Computed values

HSE03 run on Zn₄SeSTe₂ in P3m1, (2+2) SL finished: calculated band gap = 1.10 eV
HSE06@PBE run on Na2BiSbS3Se in Imm2, 1 + 1 superlattice finished: calculated band gap = 0.61 eV
LDA run on GaTe, sheet, two layers, parallel, Te over Te finished: calculated band gap = 1.01 eV
PBE run on PtPdSi2 in Pmc21 finished: calculated band gap = 0.00 eV
revTPSS run on HfSe₂ (hafnium selenide), 2D sheet, untwisted bilayer, Se over a subsurface Se site of the other layer finished: calculated band gap = 0.45 eV
optB88-vdW run on TaNbTiCN₂ in Pm, (1+1) SL finished: calculated band gap = 0.00 eV
rev-vdW-DF2 run on CdBr₂ (cadmium bromide), 2D sheet, parallel-stacked bilayer, Br on top of Cd finished: calculated band gap = 2.92 eV
LDA run on InS, sheet finished: calculated band gap = 1.73 eV